Computed values

| Crystal | Space group | Case | Functional | Remark | Energy of substitution [eV] |
|---|---|---|---|---|---|
| Ag3Cu2InSn2 | Pm, monoclinic | substitutional Cd impurity at the Ag site (next to 2 Ag, 4 Cu, 2 In and 3 Sn), substitution level 1/12 | SG4 | doubtful: it includes the strain energy of another functional's geometry | 0.26 |
| Zn2SnGeAs4 | I-4, tetragonal | substitutional Pb impurity at the Sn site, substitution level 1/5 | r2SCAN+rVV10 | - | 0.65 |
| Mo2SSe3 | Pmm2, orthorhombic | substitutional Fe impurity at the Mo site (site 3 of 4), substitution level 1/8 | rVV10 | - | 2.32 |
| LaNiP | P63/mmc, hexagonal | substitutional Zn impurity at the Ni site, substitution level 1/12 | PBEsol | - | 0.70 |
| U3H2O10 | P-1, triclinic | substitutional N impurity at the O site (site 5 of 5), substitution level 1/20 | SevenNet-l3i5 (machine-learned potential) | - | 4.79 |
| Mn4Ir7Ge6 | Im-3m, cubic | substitutional Re impurity at the Mn site, substitution level 1/8 | PBEsol | not the ground state | 1.22 |
| TiRhAs | Pnma | Hf substituting for Ti, 1 in 8 | PET-OMat-S (machine-learned potential) | - | -0.27 |
| Ta3Ru | Fm-3m, cubic | substitutional Fe impurity at the Ru site, substitution level 1/8 | r²SCAN | - | 1.59 |
| Pt2Au2Cu3 | P-1, triclinic | substitutional In impurity at the Au site, substitution level 1/8 | PBEsol | - | -0.54 |
| TiPd5Sb | P4/mmm, tetragonal | substitutional Cd impurity at the Sb site, substitution level 1/4 | PET-OMAD-S (machine-learned potential) | - | 0.71 |
| HfNi4Au | F-43m, cubic | substitutional Co impurity at the Ni site, substitution level 1/16 | r²SCAN | - | 0.56 |
| Ag3Al | C2/c | Au substituting for Ag (next to 8 Ag and 4 Al), 1 in 24 | PBEsol | - | -0.40 |
| WMn2 | Fd-3m | Fe substituting for Mn, 1 in 16 | HSE06 | - | -0.35 |
| Cu3PSe4 | Pmn21 | Ga substituting for Cu (site 1 of 2), 1 in 12 | r²SCAN | - | 0.70 |
| Ta2WMoSe8 | P1 | Sb substituting for Se (site 7 of 8), 1 in 16 | PET-MAD-S 1.6 (machine-learned potential) | doubtful: it includes the strain energy of another functional's geometry | 2.14 |
| Nb5Ir4Rh | P4/mmm | Pd substituting for Rh, 1 in 4 | PBEsol | - | 0.13 |
| In3Ga2As4Sb | R3m | Hg substituting for Ga (site 2 of 2), 1 in 8 | MACE-MPA-0 (machine-learned potential) | - | 0.71 |
| Pd2Cu | I4/mmm | Zn substituting for Cu, 1 in 9 | PET-OMat-S (machine-learned potential) | - | -1.14 |
| HgZnSe2 | P-4m2, tetragonal | substitutional Cl impurity at the Se site, substitution level 1/16 | PBEsol | doubtful | 0.17 |
| β-B3Si | - | substitutional Tl impurity at the Si site (site 1 of 2), substitution level 1/16 | r²SCAN | - | 2.83 |
| Ba2TaRuO6 | Cmmm, orthorhombic | substitutional Cl impurity at the O site (next to 2 Ru), substitution level 1/18 | SevenNet-0 (machine-learned potential) | - | 1.64 |
| Al2SSe2 | I41md, tetragonal | substitutional Te impurity at the S site, substitution level 1/6 | MACE-MPA-0 (machine-learned potential) | - | 0.71 |
| palmierite-type Ba3Nb2O8 | - | substitutional Lu impurity at the Ba site (6-fold site), substitution level 1/12 | r²SCAN | - | 1.98 |
| TiPdAu6 | C2/m, monoclinic | substitutional Zn impurity at the Pd site, substitution level 1/4 | BEEF-vdW | doubtful: it includes the strain energy of another functional's geometry | -0.11 |